Computed values

[r2SCAN+rVV10] (1 0 0)-oriented CoSc5 surface (C2/m, monoclinic), 5.1-Å-thick slab: work function Φ = 3.52 eV